Task: estimate the r2SCAN meta-GGA result for ordered ScTa0.5Nb0.5O4 (P2).
Answer: average distance from the Sc site to its 8 nearest neighbors 2.393 Å